formula  symmetry  system  method  remark  result
PtS  #84  vanadium substituting for platinum, 2c position, (x, y, z) = (0, 0.5, 0), growth chemical potentials minimizing the defect's E$_{form}$  r²SCAN with HSE06 band edges  further charges may be stable  ΔE$_f$(q = +3) with the Fermi energy at the VBM 0.84 eV; ΔE$_f$(q = +1) with the Fermi energy at the VBM 0.33 eV
CuC$_3$NH$_4$I  #2  vacant hydrogen site, Wyckoff position 2i (0.27, 0.42, 0.03), chemical potentials set by the decomposition products  r²SCAN+rVV10 with HSE06 band edges  further charges may be stable  ΔE$_f$(q = -1) with the Fermi energy at the VBM 2.85 eV
BiInTeS2  P21/m  F on Te's site, in the growth that favours it most  r²SCAN+rVV10 with HSE06 band edges  -  ΔE$_f$(q = +1) with the Fermi energy at the VBM -0.47 eV; ΔE$_f$(q = -1) with the Fermi energy at the VBM 1.90 eV
Sr2MgGe2O7  P-421m  La on Sr's site, in the growth that favours it most  r²SCAN with HSE06 band edges  -  ΔE$_f$(q = +1) with the Fermi energy at the VBM -3.50 eV; ΔE$_f$(q = -1) with the Fermi energy at the VBM 6.21 eV